| Crystal | Case | Theory | Remark | E_elec(S = 1/2) − E_elec(S = 3/2) [eV] |
|---|---|---|---|---|
| gaseous CoCp⁻ | quartet, anion of: (cyclopentadienyl)cobalt | B2GP-PLYP-D3(BJ)//ωB97X-D3(BJ) | the doublet is spin-contaminated, so the true gap may differ much; a structure keeps a stray imaginary mode | 0.28 |
| gaseous OsH2⁻ | quartet, anion of: osmium dihydride | ωB97M-V//ωB97X-D3(BJ) | - | 0.58 |
| gaseous TaEt⁻ | quartet, anion of: ethyltantalum | r²SCAN-D4//ωB97X-D3(BJ) | the doublet is spin-contaminated, so the true gap may differ much | 0.27 |
| gaseous IrBr⁺ | quartet, cation of: iridium monobromide | PBE0-D3(BJ)//ωB97X-D3(BJ) | the doublet is spin-contaminated, so the true gap may differ much | 0.50 |
| gaseous Nb(OEt)2 | name: diethoxoniobium | PBE0-D3(BJ)//ωB97X-D3(BJ) | the doublet is spin-contaminated, so the true gap may differ much | 0.55 |
| gaseous IrF3(NH2) | name: amidotrifluoroiridium | B2GP-PLYP-D3(BJ)//ωB97X-D3(BJ) | - | 0.39 |
| gaseous PtBr4⁺ | quartet, cation of: platinum tetrabromide | B2GP-PLYP-D3(BJ)//ωB97X-D3(BJ) | a ground state's spin is unsure | 0.11 |
| gaseous Co(NMe2)⁻ | quartet, anion of: (dimethylamido)cobalt | ωB97M-V//ωB97X-D3(BJ) | the doublet is spin-contaminated, so the true gap may differ much | 0.47 |
| gaseous WH2Cl2⁻ | quartet, anion of: dichlorodihydridotungsten | PBE0-D3(BJ)//ωB97X-D3(BJ) | the doublet is spin-contaminated, so the true gap may differ much | 0.44 |
| gaseous VOBr⁻ | quartet, anion of: bromooxovanadium | ωB97M-V//ωB97X-D3(BJ) | the doublet is spin-contaminated, so the true gap may differ much | 0.41 |
| gaseous RuF2(OH) | name: difluoro(hydroxo)ruthenium | r²SCAN-D4//ωB97X-D3(BJ) | - | 0.33 |
| gaseous WO(NH2) | name: amidooxotungsten | PBE0-D3(BJ)//ωB97X-D3(BJ) | the doublet is spin-contaminated, so the true gap may differ much | 0.37 |
| gaseous RhF2 | name: rhodium difluoride | ωB97M-V//ωB97X-D3(BJ) | the doublet is spin-contaminated, so the true gap may differ much | 0.48 |
| gaseous Ir(dmae)⁻ | quartet, anion of: (2-dimethylaminoethoxo)iridium | PBE0-D3(BJ)//ωB97X-D3(BJ) | a ground state's spin is unsure | 0.16 |
| gaseous MnO2 | name: manganese dioxide | ωB97M-V//ωB97X-D3(BJ) | the doublet is spin-contaminated, so the true gap may differ much | 0.59 |
| gaseous TaH⁺ | quartet, cation of: tantalum monohydride | PBE0-D3(BJ)//ωB97X-D3(BJ) | the doublet is spin-contaminated, so the true gap may differ much | 0.42 |
| gaseous CoCl2(PH3) | name: dichloro(phosphine)cobalt | r²SCAN-D4//ωB97X-D3(BJ) | the doublet is spin-contaminated, so the true gap may differ much | 0.26 |
| gaseous IrH⁺ | quartet, cation of: iridium monohydride | r²SCAN-D4//ωB97X-D3(BJ) | the doublet is spin-contaminated, so the true gap may differ much | 0.45 |
| gaseous FeF(CO)2 | name: dicarbonylfluoroiron | B2GP-PLYP-D3(BJ)//ωB97X-D3(BJ) | a ground state's spin is unsure; spin-contaminated | -0.37 |
| gaseous TiCpCl⁻ | quartet, anion of: chloro(cyclopentadienyl)titanium | r²SCAN-D4//ωB97X-D3(BJ) | the doublet is spin-contaminated, so the true gap may differ much; a ground state's spin is unsure | 0.31 |
| gaseous Co(SiCl3)⁺ | quartet, rearranged, cation of: (trichlorosilyl)cobalt | B2GP-PLYP-D3(BJ)//ωB97X-D3(BJ) | the doublet is spin-contaminated, so the true gap may differ much; a ground state's spin is unsure | -0.19 |
| gaseous Ta(SH)⁻ | quartet, anion of: (sulfanyl)tantalum | ωB97M-V//ωB97X-D3(BJ) | the doublet is spin-contaminated, so the true gap may differ much | 0.53 |
| gaseous W(PF3)2⁺ | quartet, cation of: bis(trifluorophosphine)tungsten | r²SCAN-D4//ωB97X-D3(BJ) | the doublet is spin-contaminated, so the true gap may differ much; a ground state's spin is unsure | 0.50 |
| gaseous MoF3Cl⁻ | quartet, anion of: chlorotrifluoromolybdenum | ωB97M-V//ωB97X-D3(BJ) | the doublet is spin-contaminated, so the true gap may differ much | 0.41 |